Calculated properties

r2SCAN+rVV10 predicts that Al2BiSb in I-42d has a m$_e$* (∥ ab) of 0.079 mₑ and a c-axis electron effective mass of 0.081 mₑ. r2SCAN+U+rVV10 gives RbMgNiCl6 in C2 an electron mass parallel to the b-axis of 2.1 mₑ. r2SCAN+rVV10 predicts that KAuNpS$_3$ in No. 63 has an electron m* (∥ a) of 2.0 mₑ and a c-axis electron effective mass of 6.7 mₑ. r²SCAN gives Bi$_6$AmO$_{12}$ in No. 148 a m$_e$* (∥ ab) of 1.8 mₑ and a c-axis electron effective mass of 13 mₑ. r2SCAN+rVV10 predicts that Cs$_3$Bi$_2$Cl$_9$ (cesium nonachlorodibismuthate) in No. 164 has a m$_e$* (∥ ab) of 0.54 mₑ and a c-axis electron effective mass of 1.1 mₑ. r2SCAN+U predicts that NaV$_2$O$_5$ in No. 31 has a c-axis electron effective mass of 17 mₑ and an electron m* (∥ a) of 44 mₑ. r²SCAN gives TlBa$_2$PuO$_6$ in No. 12 an electron mass parallel to the b-axis of 1.8 mₑ, an electron effective mass along a direction 3° from [100] of 4.1 mₑ and an electron effective mass along a direction 3° from the reciprocal axis c* of 9.2 mₑ. r2SCAN+rVV10 gives Rb$_3$Y$_3$HfSe$_8$ in No. 166 a m$_e$* (∥ ab) of 0.49 mₑ and a c-axis electron effective mass of 1.5 mₑ. r2SCAN+rVV10 predicts that C7H9N3O4 in P-1 has a m$_e$* at 3° from b of 2.2 mₑ, an electron effective mass along a direction 6° from [100] of 11 mₑ and an electron effective mass along a direction 3° from the reciprocal axis c* of 43 mₑ. r²SCAN predicts that YCuSnSe$_3$ in No. 63 has an electron mass parallel to the b-axis of 0.44 mₑ, an electron m* (∥ a) of 0.45 mₑ and a c-axis electron effective mass of 1.1 mₑ. r2SCAN+rVV10 gives LiPbP in R-3m a m$_e$* (∥ ab) of 0.40 mₑ and a c-axis electron effective mass of 0.43 mₑ. r2SCAN+U predicts that trigonal NpCoCaO6 in P-31c, #163 has a m$_e$* (∥ ab) of 34 mₑ. r²SCAN gives Li2PbCdF8 in Cmmm an electron mass parallel to the b-axis of 0.68 mₑ, a c-axis electron effective mass of 1.2 mₑ and an electron m* (∥ a) of 1.4 mₑ. r²SCAN predicts that Pr$_2$W$_2$O$_9$ in No. 14 has a c-axis electron effective mass of 1.5 mₑ, an electron effective mass perpendicular to the bc plane of 20 mₑ and an electron mass parallel to the b-axis of 20 mₑ. r²SCAN predicts that BaPr$_2$PtO$_5$ in No. 127 has a m$_e$* (∥ ab) of 0.67 mₑ and a c-axis electron effective mass of 0.87 mₑ. r²SCAN gives CaC$_2$ (calcium dicarbide) in No. 139 a m$_e$* (∥ ab) of 0.57 mₑ and a c-axis electron effective mass of 0.33 mₑ. r2SCAN+U predicts that Na$_2$PbNiO$_4$ in No. 10 has an electron effective mass along a direction 10° from [100] of 0.35 mₑ, an electron mass parallel to the b-axis of 0.37 mₑ and an electron effective mass along a direction 10° from the reciprocal axis c* of 0.44 mₑ. r²SCAN predicts that NaCuThS3 in Cmcm has an electron m* (∥ a) of 0.90 mₑ, an electron mass parallel to the b-axis of 1.1 mₑ and a c-axis electron effective mass of 2.3 mₑ. r2SCAN+rVV10 predicts that CmHCl$_2$ in No. 160 has a m$_e$* (∥ ab) of 8.3 mₑ. r2SCAN+rVV10 predicts that YInGeS$_4$ in No. 4 has an effective mass of electrons in the [10$\bar{1}$] direction of 0.53 mₑ, an electron mass parallel to the b-axis of 0.78 mₑ and an electron effective mass at 15° from [101] of 3.5 mₑ. r2SCAN+rVV10 predicts that CsBSe$_3$ in No. 14 has a m$_e$* at 19° from c of 2.2 mₑ, an electron mass parallel to the b-axis of 2.2 mₑ and a conduction-band effective mass 19° off the bc-plane normal of 5.3 mₑ. r²SCAN predicts that Te$_2$SO$_4$F$_6$ in No. 19 has an electron mass parallel to the b-axis of 3.6 mₑ, an electron m* (∥ a) of 4.5 mₑ and a c-axis electron effective mass of 14 mₑ. r2SCAN+rVV10 predicts that KCu$_2$InCl$_8$ in No. 2 has a m$_e$* at 6° from b of 8.6 mₑ and a m$_e$* at 9° from c of 10 mₑ. r²SCAN predicts that CaBi$_2$F$_8$ in No. 139 has a m$_e$* (∥ ab) of 0.47 mₑ and a c-axis electron effective mass of 0.82 mₑ. r²SCAN predicts that Np$_2$H$_4$S in No. 166 has a m$_e$* (∥ ab) of 0.81 mₑ and a c-axis electron effective mass of 1.1 mₑ. r²SCAN gives SrMgBe$_2$F$_8$ in No. 12 an electron mass parallel to the b-axis of 0.57 mₑ, a conduction-band effective mass 8° off the bc-plane normal of 0.61 mₑ and a m$_e$* at 8° from c of 0.70 mₑ. r2SCAN+U gives wolframite-type iron orthovanadate in No. 13 an electron effective mass along a direction 4° from the reciprocal axis c* of 2.0 mₑ, an electron mass parallel to the b-axis of 5.9 mₑ and an electron effective mass along a direction 4° from [100] of 12 mₑ. r²SCAN gives AuIrS2 in P63/mmc a m$_e$* (∥ ab) of 0.49 mₑ and a c-axis electron effective mass of 0.33 mₑ. r2SCAN+rVV10 predicts that CaYAuTe2Se in Cmcm has an electron m* (∥ a) of 0.36 mₑ, an electron mass parallel to the b-axis of 0.39 mₑ and a c-axis electron effective mass of 0.66 mₑ. r2SCAN+rVV10 predicts that C$_{13}$H$_{19}$N$_5$O$_3$ in No. 2 has a conduction-band effective mass 16° off the bc-plane normal of 4.0 mₑ, an electron effective mass at 21° from [11$\bar{1}$] of 20 mₑ and a m$_e$* at 16° from c of 44 mₑ. r2SCAN+rVV10 predicts that C$_{14}$H$_{19}$NO$_5$ in No. 1 has an electron effective mass at 12° from [011] of 22 mₑ. r²SCAN predicts that monoclinic CeAg3Cs2F12 in C2, #5 has an electron m* (∥ a) of 2.4 mₑ and an electron mass parallel to the b-axis of 6.2 mₑ.